DFT results

| Formula | Space group | Case | Method | Remark | Result |
|---|---|---|---|---|---|
| In₈GaPb₂ | C2/m | - | r²SCAN | - | ρ 7.91 g/cm^3; cohesive energy 2.49 eV per atom; DOS at the Fermi level 0.45 per eV per atom |
| CuSbTeSe | Cmc21 | - | HSE | - | volume per atom 28.5 Å³/atom |
| MoO₃ | C2/m | - | r2SCAN+rVV10 | - | magnetic moment per atom 0.00 μB per atom |
| CaV₆O₁₆ | Pm | - | r²SCAN | - | formation energy -2.59 eV per atom |
| BaTi₆O₁₃ | P1̄ | (211̄) surface | r²SCAN | - | surface energy per unit area 0.87 J/m^2 |
| Gd₃RuO₇ | Cmc2₁ | - | r²SCAN | the magnetic order is undecided | magnetic moment per atom 0.64 μB per atom |
| Sr₂LaCu₃O₇ | Pmmm | (103) surface | r²SCAN | - | surface energy per unit area 0.83 J/m^2 |
| Ta2NiBe3 | R-3m | (10-14) surface | r²SCAN | - | surface energy per unit area 2.90 J/m^2 |
| ordered Mg₀.₅Cd₀.₅Te₂ | R3̄ | - | r2SCAN+rVV10 | - | volume per atom 30.1 Å³/atom |
| Si5As2 | Cmcm | - | r²SCAN | - | rigidity modulus 42 GPa; modulus of elasticity 101 GPa |
| Rb₂AuAs | Cmcm | - | r2SCAN+rVV10 | - | ρ 5.75 g/cm^3; E_hull (compound itself excluded from the hull) -52 meV per atom; cohesive energy 2.70 eV per atom |
| TeSeO4 | P42/n | - | HSE06+D3 | - | calculated bandgap energy 4.03 eV |